Computed values

formula; symmetry; functional; density-of-states mass of conduction electrons [m0]; electron effective density of states (Nc) at 300 K [cm^-3]; gap to the next-higher conduction band [eV]; hole effective mass [m0]; mh* (DOS) [m0]; valence-band effective DOS at 300 K [cm^-3]
Ca4PCl5; C2/m; r2SCAN+rVV10; 0.97; 2.4e+19; 0.95; 1.0; 2.4; 9.3e+19